Q: What does r2SCAN molecular dynamics give for one impact of a neutral 50 eV Ar atom on adsorbate-free α-Al2O3(0001) (incident along the normal, aimed at a point 0.1 Å from the highest Al atom, on a line that passes 0.10 Å from Al at the top and 1.61 Å from O 0.1 Å below the top, slab at 0 K, depths below the host's highest atom, negative above it) (remark: one trajectory, not a mean)?
A: The kinetic energy of the projectile (at 0.8 fs) is 50.03 eV, the kinetic energy of the projectile (at 5 fs) is 50.08 eV, the kinetic energy of the projectile (at 9.2 fs) is 50.08 eV, the kinetic energy of the projectile (at 13.4 fs) is 48.48 eV, the kinetic energy of the projectile (at 18.5 fs) is 21.78 eV and the kinetic energy of the projectile (at 19.4 fs) is 13.84 eV.

Task: estimate the r2SCAN molecular dynamics result for one impact of a neutral 5 eV O atom on fluorinated (-111) surface of monoclinic HfO2 with 18.3 fluorine atoms per square nanometer (0° incidence, line of flight 1.14 Å from F located 1.0 Å above the top and 1.30 Å from Hf located 0.5 Å under the top, surface temperature 0 K, at the frame of greatest force on the projectile) (remark: the total energy wasn't well conserved; one trajectory, not a mean).
Answer: kinetic energy of the projectile 0.07 eV

Task: estimate the r2SCAN molecular dynamics result for one impact of a neutral 25 eV Br atom on Si(100)-(2×1), with one Br on each dimer atom (incident along the normal, aimed at a point 0.1 Å from the highest Si atom, on a line that passes 0.77 Å from Br 2.1 Å above the top and 0.10 Å from Si at the top, slab at 0 K, depths below the host's highest atom, negative above it) (remark: one trajectory, not a mean).
Answer: kinetic energy of the projectile (at 1.2 fs) 25.22 eV, kinetic energy of the projectile (at 9.2 fs) 25.25 eV, kinetic energy of the projectile (at 17.3 fs) 25.24 eV, kinetic energy of the projectile (at 25.4 fs) 24.08 eV, kinetic energy of the projectile (at 34.2 fs) 15.34 eV and kinetic energy of the projectile (at 37.3 fs) 10.57 eV

Q: What does r2SCAN molecular dynamics give for one impact of a neutral 50 eV Ar atom on α-quartz SiO2(0001) (9.7 geminal silanols per nm²) with 6.3 OH per nm² replaced by F (polar angle 0°, impact parameter 0.42 Å relative to the outermost F and 1.70 Å relative to H 0.1 Å below the top, 0 K, depth referenced to the highest host atom (negative above)) (remark: the total energy wasn't well conserved; one trajectory, not a mean)?
A: The kinetic energy of the projectile (at 0.8 fs) is 50.01 eV, the kinetic energy of the projectile (at 5 fs) is 49.85 eV, the kinetic energy of the projectile (at 9.2 fs) is 48.00 eV, the kinetic energy of the projectile (at 13.5 fs) is 36.20 eV, the kinetic energy of the projectile (at 16.2 fs) is 23.31 eV and the kinetic energy of the projectile (at 20.2 fs) is 11.96 eV.

Q: What does r2SCAN molecular dynamics give for one impact of a neutral 25 eV H atom on rearranged form of bare β-Si3N4(0001) (incident along the normal, on a line that passes 1.78 Å from N 0.8 Å below the top and 0.46 Å from Si 1.9 Å below the top, slab at 0 K, depths below the host's highest atom, negative above it) (remark: one trajectory, not a mean)?
A: The kinetic energy of the projectile (at 5.2 fs) is 15.53 eV, the kinetic energy of the projectile (at 6.2 fs) is 20.88 eV, the kinetic energy of the projectile (at 10.2 fs) is 20.93 eV, the kinetic energy of the projectile (at 15.2 fs) is 21.98 eV, the kinetic energy of the projectile (at 20 fs) is 22.86 eV and the kinetic energy of the projectile (at 23.8 fs) is 22.92 eV.

Q: What does r2SCAN molecular dynamics give for one impact of a neutral 5 eV Cl atom on bare TiN(100) (incident along the normal, on a line that passes 1.08 Å from N at the top and 1.12 Å from Ti 0.2 Å below the top, slab at 0 K, depths below the host's highest atom, negative above it) (remark: one trajectory, not a mean)?
A: The kinetic energy of the projectile (at 1.3 fs) is 7.83 eV, the kinetic energy of the projectile (at 10.8 fs) is 8.19 eV, the kinetic energy of the projectile (at 20.3 fs) is 7.55 eV, the kinetic energy of the projectile (at 34.3 fs) is 1.02 eV, the kinetic energy of the projectile (at 58.7 fs) is 2.14 eV and the kinetic energy of the projectile (at 75.8 fs) is 2.86 eV.

Task: estimate the r2SCAN molecular dynamics result for one impact of a neutral 5 eV F atom on pristine W(110) (normally incident, aimed 0.87 Å from a top-layer W atom and 0.84 Å from one 2.1 Å deep, substrate temperature 0 K, depths relative to the highest substrate atom, negative above it) (remark: one trajectory, not a mean).
Answer: kinetic energy of the projectile (at 1.1 fs) 6.97 eV, kinetic energy of the projectile (at 8.3 fs) 8.29 eV, kinetic energy of the projectile (at 15 fs) 9.20 eV, kinetic energy of the projectile (at 22.4 fs) 2.37 eV, kinetic energy of the projectile (at 23.7 fs) 2.37 eV and kinetic energy of the projectile (at 32 fs) 7.73 eV